DFT results

WCrB (space group Pnma), neutral Cr-on-W antisite, 24-atom cell, from the pure elements | mBEEF (remark: doubtful: it includes the strain energy of another functional's geometry) | defect formation enthalpy ΔH_f: 0.83 eV
Fr4ZnP2 (space group R-3m, rhombohedral), selenium-for-phosphorus substitution, 1 in 8 | r2SCAN | theoretical largest gap near E_F: 0.416 eV | theoretical E_gap (HOMO-LUMO): 0.000 eV
VPt5Ni6 (space group Immm), (001) surface, 11.3 Å film | r2SCAN | E_surf: 2.10 J m⁻²
YScTaNbO8 (space group P2, monoclinic) | MACE-MPA-0 (machine-learned potential) | ΔE_f: -3.30 eV atom⁻¹
kawazulite (Bi2Te2Se), magnesium-for-bismuth substitution, 1 in 14 | vdW-DF-cx (remark: doubtful: it includes the strain energy of another functional's geometry) | substitution energy E_sub: -0.75 eV
Rb2PdH4 (space group I4/mmm) | HSE06 | m_e*: 0.88 mₑ
Han purple (space group I4/mmm, tetragonal), neutral vacancy on the silicon sublattice, 40-atom cell | r2SCAN | average nearest-neighbor outward relaxation at the defect site: 0.584 Å | largest host-atom relaxation distance: 1.050 Å
LaCmCl6 (space group P-6, hexagonal) | PBEsol | density ρ: 5.006 g/cm^3 | average distance from each atom to its closest neighbor: 2.865 Å | lattice parameter a: 7.370 Å | c-axis length: 4.221 Å | average distance from Cm to its 9 nearest neighbors: 2.858 Å | average distance from La to its 9 nearest neighbors: 2.909 Å
CdHgSTe (space group Pm), neutral Hg-on-Cd antisite (next to 2 S and 2 Te), 24-atom cell | PBEsol | theoretical E_gap (HOMO-LUMO): 0.000 eV
LaIrAl3(100) surface (space group I4mm, tetragonal), 10.7 Å film | MGGAC | work function Φ: 3.88 eV
FeC6N6H8O2 (space group C2/m), S substituting for O, 1 in 4 | r²SCAN+rVV10 | M_tot per cell: 8 Bohr magnetons | largest atomic spin magnetic moment: 3.687 Bohr magnetons
Sc3Ir2NiSn3 (space group P31m, trigonal) | r2SCAN | electronic DOS in a window of about ±0.4 eV centered on the Fermi energy: 0.307 states/eV per atom